DFT results

| Formula | System | Functional | Remark | Result |
|---|---|---|---|---|
| the reaction Ru(dmpd)2* → Ru(dmpd)* + dmpd* on Ru(10-15) precovered with 5.9 CO per nm² | 1.69 nm² cell, dmpd: 2,4-dimethylpentadienyl | harmonic transition-state theory on rev-vdW-DF2 | this method missed its lab check on clean surfaces' barriers; a lower path may have been missed; DFT didn't follow the whole path; may be too fast, as any rise to the separated fragments isn't counted | log10 of the rate constant of the forward reaction in s⁻¹ at 200 °C 10.9; log10 of the rate constant of the forward reaction in s⁻¹ at 300 °C 11.3; log10 of the rate constant of the forward reaction in s⁻¹ at 400 °C 11.6 |
| reaction Ti(cyclo[CCHCHCHCH])* → Ti* + cyclo[CCHCHCHCH]* on Si/Ti-terminated C54-TiSi2(131) (axes a < b < c) | - | harmonic transition-state theory on rev-vdW-DF2 | this method missed its lab check on barriers; DFT didn't follow the whole path | log10 of the rate constant of the forward reaction in s⁻¹ at 200 °C -6.2; log10 of the rate constant of the forward reaction in s⁻¹ at 300 °C -2.8; log10 of the rate constant of the forward reaction in s⁻¹ at 400 °C -0.4; 300 °C reverse rate constant per site at unit coverages, log10(k/s⁻¹) 1.7 |
| reaction Ru(dmbd)* → Ru(CH3C(CH)C(CH2)CH3)* + H* on Ru/Si-terminated CsCl-type RuSi(110) precovered with 14.4 Si per nm² | 0.97 nm² cell, dmbd: 2,3-dimethylbutadiene | harmonic transition-state theory on rev-vdW-DF2 | this method missed its lab check on clean surfaces' barriers; the barrier may be too high, as the path starts above the reactants' lowest state; the surface itself rearranges; the layer rearranges into a higher form than its reference, and a lower one may exist; the barrier may be too low, as DFT didn't follow the whole path | log10 of the rate constant of the forward reaction in s⁻¹ at 200 °C -6.7; log10 of the rate constant of the forward reaction in s⁻¹ at 300 °C -3.3; log10 of the rate constant of the forward reaction in s⁻¹ at 400 °C -1.0 |
| the reaction Ni(CH2CHCH2)(Cp)* → Ni(cyclo[CCHCHCHCH])(CH2CHCH2)* + H* on Ni/Si-terminated NiSi(111) precovered with 2.6 H per nm² | 1.16 nm² cell | harmonic transition-state theory on RPBE//rev-vdW-DF2 | the layer rearranges into a higher form than its reference, and a lower one may exist; may be too fast, as any rise to the separated fragments isn't counted; the reactant is unbound in this method, so this means little | log10 of the rate constant of the forward reaction in s⁻¹ at 200 °C 6.2; log10 of the rate constant of the forward reaction in s⁻¹ at 300 °C 7.5; log10 of the rate constant of the forward reaction in s⁻¹ at 400 °C 8.4 |